Simulation summary

PBEsol on rescaled r²SCAN geometries predicts that the bound P–vacancy pair, with the vacancy on the Al site, in cubic cobalt aluminide (Pm3̄m, no. 221) (P next to 8 Co and 6 Al) (remark: not checked against measurements; run without spin, though r2SCAN would give the crystal moments; the small cell strains the interstitial, raising its energy) has a vacancy trapping energy of interstitial phosphorus neglecting zero-point energy (positive when trapping is favorable) of 8.15 eV and a P–vacancy binding energy (relative to interstitial P, positive for attraction, with r2SCAN ZPE correction) of 8.18 eV.
RPBE on rescaled r²SCAN geometries predicts that the bound P–vacancy pair, with the vacancy on the Al site, in cubic OsAl (Pm3̄m, no. 221) (P next to 8 Os and 6 Al) (remark: not checked against measurements; the lone vacancy reconstructs, with one Os atom moved from its own site to a site of Al) has a vacancy trapping energy of interstitial phosphorus neglecting zero-point energy (positive when trapping is favorable) of 5.95 eV and a P–vacancy binding energy (relative to interstitial P, positive for attraction, with r2SCAN ZPE correction) of 6.00 eV.